DFT results

An O atom (bonded to 2 In and 1 Zn at 1.95 to 2.09 Å) in amorphous In-Zn mixed oxide with a molar In-to-Zn ratio of 1:1 (defect-free quenched configuration #7) was studied in HSE06 on r²SCAN geometries (remark: such values missed their lab check; a learned potential made the glass), where its ¹⁷O quadrupolar coupling constant C_Q equals 4.50 MHz.

An O atom (bonded to 1 In and 2 Ga; 2.53 Å from the defect) at interstitial H (charge -1; as H on metal; nearest metals Zn at 1.7 Å, Ga at 1.8 Å, In at 2.6 Å, Ga at 3.0 Å and Zn at 3.0 Å) in amorphous phase of In-Ga-Zn-O with 2:1:3 cation stoichiometry was studied in HSE06 on r²SCAN geometries (remark: such values missed their lab check; a learned potential made the glass; usually not the lowest form at this charge), where its ¹⁷O quadrupolar coupling constant C_Q equals 4.63 MHz.

Within r2SCAN meta-GGA, an O atom (bonded to 1 Ga and 3 Zn at 1.88 to 2.34 Å) in amorphous Ga-Zn mixed oxide with a molar Ga-to-Zn ratio of 1:1 (defect-free quenched configuration #4) (remark: such values missed their lab check; a learned potential made the glass) is found to have a ¹⁷O quadrupolar coupling constant C_Q of 2.54 MHz and a ηQ of 0.73.

Within r2SCAN meta-GGA, an O atom (bonded to 1 In and 2 Ga at 1.85 to 2.06 Å) in amorphous In-Ga mixed oxide with a molar In-to-Ga ratio of 1:2 (defect-free quenched configuration #3) (remark: such values missed their lab check; a learned potential made the glass) is found to have a ¹⁷O quadrupolar coupling constant C_Q of 5.30 MHz and a ηQ of 0.17.

An O atom (bonded to 1 In and 3 Zn; 2.48 Å from the defect) at an O vacancy holding one H (charge -1; as H on metal; the missing O was bonded to 2 In and 2 Zn; nearest metals In at 1.7 Å, Zn at 1.9 Å, In at 2.1 Å, Zn at 2.4 Å and Ga at 3.4 Å) in amorphous InGaZnO4 (cooled at 3 K/ps) was studied in LAK on r²SCAN geometries (remark: such values missed their lab check; a learned potential made the glass; it may ionize in a larger cell; metals trap two of the electrons, and in HSE06 such forms are almost never as stable as charge +1), where its ¹⁷O quadrupolar coupling constant C_Q equals -3.28 MHz.

An O atom (bonded to 1 In and 2 Zn; 2.72 Å from the defect) at interstitial H (charge +1; as a hydroxyl; nearest metals Zn at 2.2 Å, Zn at 2.5 Å, In at 2.7 Å, In at 2.8 Å and Zn at 2.8 Å) in amorphous In-Zn oxide (In:Zn = 1:3) was studied in r2SCAN meta-GGA (remark: such values missed their lab check; a learned potential made the glass), where its ¹⁷O quadrupolar coupling constant C_Q equals 3.54 MHz and its ηQ equals 0.46.

Within r2SCAN meta-GGA, an O atom (bonded to 3 In and 2 Zn at 1.98 to 2.53 Å) in amorphous In-Zn mixed oxide with a molar In-to-Zn ratio of 2:1 (defect-free quenched configuration #6) (remark: such values missed their lab check; a learned potential made the glass) is found to have a ¹⁷O quadrupolar coupling constant C_Q of -2.09 MHz and a ηQ of 0.87.

Within LAK on r²SCAN geometries, an O atom (bonded to 2 In and 1 Ga; 2.33 Å from the defect) at interstitial H (charge -1; as a hydroxyl; nearest metals Ga at 2.4 Å, Ga at 2.4 Å, In at 2.8 Å, Ga at 2.9 Å and Ga at 3.0 Å) in amorphous phase of In-Ga-Zn-O with 1:2:1 cation stoichiometry (remark: such values missed their lab check; a learned potential made the glass; it may ionize in a larger cell; metals trap two of the electrons, and in HSE06 such forms are almost never as stable as charge +1; includes a lasting rearrangement of the glass; the sign means little, as η is near 1) is found to have a ¹⁷O quadrupolar coupling constant C_Q of -4.53 MHz.

An O atom (bonded to 2 Ga and 1 Zn at 1.83 to 1.95 Å) in amorphous Ga-Zn mixed oxide with a molar Ga-to-Zn ratio of 2:1 (defect-free quenched configuration #3) was studied in HSE06 on r²SCAN geometries (remark: such values missed their lab check; a learned potential made the glass), where its ¹⁷O quadrupolar coupling constant C_Q equals 5.63 MHz.

Within HSE06 on r²SCAN geometries, an O atom (bonded to 4 In; 3.49 Å from the defect) at an O vacancy with one H 2.1 Å away (charge -1; as H on metal; the missing O was bonded to 3 In; the metals nearest to the vacant site are In at 1.7 Å, In at 1.8 Å, In at 2.2 Å, In at 3.6 Å and In at 3.9 Å) in amorphous In-Zn mixed oxide with a molar In-to-Zn ratio of 5:1 (remark: such values missed their lab check; a learned potential made the glass; the structure isn't a minimum in HSE06; metals trap two of the electrons, and in HSE06 such forms are almost never as stable as charge +1) is found to have a ¹⁷O quadrupolar coupling constant C_Q of 3.29 MHz.

Within LAK on r²SCAN geometries, an O atom (bonded to 2 In and 2 Ga; 2.69 Å from the defect) at an O vacancy (charge 0; the missing O was bonded to 2 Ga and 1 Zn; nearest metals Ga at 1.6 Å, Zn at 1.7 Å, Ga at 2.2 Å, Ga at 2.6 Å and In at 3.3 Å) in amorphous phase of In-Ga-Zn-O with 1:4:1 cation stoichiometry (remark: such values missed their lab check; a learned potential made the glass) is found to have a ¹⁷O quadrupolar coupling constant C_Q of 2.48 MHz.

An O atom (bonded to 2 Ga and 2 Zn; 3.05 Å from the defect) at an O vacancy (charge 0; the missing O was bonded to 1 Ga and 2 Zn; nearest metals Ga at 1.5 Å, Zn at 1.5 Å, Zn at 2.1 Å, Ga at 3.2 Å and Zn at 3.4 Å) in amorphous Ga-Zn mixed oxide with a molar Ga-to-Zn ratio of 1:2 was studied in LAK on r²SCAN geometries (remark: such values missed their lab check; a learned potential made the glass; the sign means little, as η is near 1), where its ¹⁷O quadrupolar coupling constant C_Q equals -4.20 MHz.

Within r2SCAN meta-GGA, an O atom (bonded to 4 In; 3.26 Å from the defect) at an O vacancy (charge 0; the missing O was bonded to 3 In and 1 Zn; nearest metals In at 1.9 Å, In at 2.2 Å, Zn at 2.5 Å, In at 2.6 Å and Ga at 3.2 Å) in amorphous phase of In-Ga-Zn-O with 4:1:1 cation stoichiometry (remark: such values missed their lab check; a learned potential made the glass) is found to have a ¹⁷O quadrupolar coupling constant C_Q of 2.23 MHz and a ηQ of 0.72.

Within HSE06 on r²SCAN geometries, an O atom (bonded to 1 In and 2 Ga at 1.85 to 2.17 Å) in amorphous In-Ga mixed oxide with a molar In-to-Ga ratio of 1:5 (defect-free quenched configuration #5) (remark: such values missed their lab check; a learned potential made the glass) is found to have a ¹⁷O quadrupolar coupling constant C_Q of 6.46 MHz.

An O atom (bonded to 3 In and 1 Ga; 3.01 Å from the defect) at an O vacancy (charge +2; the missing O was bonded to 4 In; nearest metals In at 2.2 Å, In at 2.4 Å, In at 2.6 Å, In at 2.7 Å and In at 3.5 Å) in amorphous In-Ga mixed oxide with a molar In-to-Ga ratio of 2:1 was studied in HSE06 on r²SCAN geometries (remark: such values missed their lab check; a learned potential made the glass), where its ¹⁷O quadrupolar coupling constant C_Q equals 2.67 MHz.

An O atom (bonded to 3 Ga; 2.40 Å from the defect) at an O vacancy holding one H (charge -1; as H on metal; the missing O was bonded to 3 Ga; nearest metals Ga at 1.6 Å, Ga at 1.7 Å, Ga at 2.1 Å, Ga at 3.2 Å and Ga at 3.6 Å) in amorphous Ga-Zn mixed oxide with a molar Ga-to-Zn ratio of 5:1 was studied in HSE06 on r²SCAN geometries (remark: such values missed their lab check; a learned potential made the glass; metals trap two of the electrons), where its ¹⁷O quadrupolar coupling constant C_Q equals 6.23 MHz.

Within HSE06 on r²SCAN geometries, an O atom (bonded to 2 In and 2 Ga; 2.40 Å from the defect) at an O vacancy (charge 0; the missing O was bonded to 1 In, 2 Ga and 1 Zn; nearest metals Ga at 1.8 Å, In at 1.8 Å, Zn at 2.5 Å, Ga at 2.5 Å and Ga at 3.5 Å) in amorphous phase of In-Ga-Zn-O with 3:2:1 cation stoichiometry (remark: such values missed their lab check; a learned potential made the glass) is found to have a ¹⁷O quadrupolar coupling constant C_Q of -3.53 MHz.

An O atom (bonded to 1 In and 3 Zn; 2.99 Å from the defect) at an O vacancy with one H 4.2 Å away (charge -1; as H on metal; the missing O was bonded to 1 Ga and 3 Zn; the metals nearest to the vacant site are Zn at 1.4 Å, Zn at 1.4 Å, Zn at 1.6 Å, Zn at 3.4 Å and Zn at 3.4 Å) in amorphous In-Ga-Zn oxide (In:Ga:Zn = 1:3:6) was studied in LAK on r²SCAN geometries (remark: such values missed their lab check; a learned potential made the glass; metals trap two of the electrons, and in HSE06 such forms are almost never as stable as charge +1; the sign means little, as η is near 1), where its ¹⁷O quadrupolar coupling constant C_Q equals -1.78 MHz.

Within r2SCAN meta-GGA, an O atom (bonded to 2 In, 1 Ga and 1 Zn at 1.98 to 2.21 Å) in amorphous phase of In-Ga-Zn-O with 2:3:1 cation stoichiometry (defect-free quenched configuration #8) (remark: such values missed their lab check; a learned potential made the glass) is found to have a ¹⁷O quadrupolar coupling constant C_Q of -2.70 MHz and a ηQ of 0.20.

An O atom (bonded to 3 Ga at 1.84 to 1.99 Å) (the lower in coupling of 2 such) in Ga2O3 in the amorphous phase (defect-free quenched configuration #8) was studied in HSE06 on r²SCAN geometries (remark: such values missed their lab check; a learned potential made the glass), where its ¹⁷O quadrupolar coupling constant C_Q equals 5.12 MHz.

An O atom (bonded to 2 In and 1 Zn; 2.35 Å from the defect) at an O vacancy holding one H (charge -1; as H on metal; the missing O was bonded to 2 In and 2 Zn; nearest metals Zn at 1.7 Å, In at 2.2 Å, Zn at 2.3 Å, In at 2.6 Å and Zn at 3.7 Å) in amorphous phase of In-Ga-Zn-O with 3:1:1 cation stoichiometry was studied in HSE06 on r²SCAN geometries (remark: such values missed their lab check; a learned potential made the glass; it may ionize in a larger cell; metals trap two of the electrons, and in HSE06 such forms are almost never as stable as charge +1), where its ¹⁷O quadrupolar coupling constant C_Q equals 5.61 MHz.

Within r2SCAN meta-GGA, an O atom (bonded to 1 In and 2 Ga; to 2 In and 2 Ga without the defect; 2.29 Å from the defect) at interstitial H (charge -1; as a hydroxyl; nearest metals In at 2.4 Å, Ga at 2.5 Å, In at 2.8 Å, In at 2.8 Å and In at 3.2 Å) in amorphous phase of In-Ga-Zn-O with 2:1:1 cation stoichiometry (remark: such values missed their lab check; a learned potential made the glass; it may ionize in a larger cell; metals trap two of the electrons, and in HSE06 such forms are almost never as stable as charge +1; includes a lasting rearrangement of the glass; the sign means little, as η is near 1) is found to have a ¹⁷O quadrupolar coupling constant C_Q of -3.46 MHz and a ηQ of 0.91.

Within r2SCAN meta-GGA, an O atom (bonded to 2 Ga and 1 Zn; to 2 Ga and 2 Zn without the defect; 3.52 Å from the defect) at interstitial H (charge -1; as a hydroxyl; nearest metals Zn at 2.4 Å, Zn at 2.5 Å, In at 2.7 Å, In at 3.0 Å and Zn at 3.1 Å) in amorphous phase of In-Ga-Zn-O with 5:1:3 cation stoichiometry (remark: such values missed their lab check; a learned potential made the glass; it may ionize in a larger cell; metals trap two of the electrons, and in HSE06 such forms are almost never as stable as charge +1) is found to have a ¹⁷O quadrupolar coupling constant C_Q of 4.81 MHz and a ηQ of 0.40.

An O atom (bonded to 2 In and 1 Ga; 2.91 Å from the defect) at an O vacancy holding two H (charge +2; as one H on metal and a hydroxyl; the missing O was bonded to 2 In and 1 Ga; nearest metals Ga at 1.8 Å, In at 2.3 Å, In at 2.9 Å, In at 3.7 Å and Ga at 3.7 Å) in amorphous In-Ga mixed oxide with a molar In-to-Ga ratio of 1:1 was studied in r2SCAN meta-GGA (remark: such values missed their lab check; a learned potential made the glass), where its ¹⁷O quadrupolar coupling constant C_Q equals 5.01 MHz and its ηQ equals 0.26.